adsorbate-free (111) surface of CoSi2 with Si/Co/Si as its top three atomic layers, surface Co atom (bonded to 7 Si, and to C of the adsorbate; 0.5 Å below the adsorbate-free surface's top heavy atom) beside reacted hexafluorobutadiene (split into C4F5 (on Co and Si) and F (on Si)), areal coverage of 0.91 per square nanometer; PBEsol ΔSCF on r2SCAN+rVV10 geometries (remark: its lab check passed, but had no case like this; its calibration, in a metal, may not carry over; other products may be lower); Co 2p3/2 core-level binding energy relative to EF (calibrated against one experimental peak) 778.68 eV
pristine Co(0001), surface Co atom (bonded to 9 Co, and to 2 C of the adsorbate; 0.1 Å above the adsorbate-free surface's top heavy atom; one of 2 alike) beside intact adsorbed pyrrole, areal coverage of 1.19 per square nanometer; PBEsol ΔSCF on r2SCAN+rVV10 geometries (remark: its lab check passed, but had no case like this; its calibration, in a metal, may not carry over; about the mean of a spin-split line); Co 2p3/2 core-level binding energy relative to EF (calibrated against one experimental peak) 778.29 eV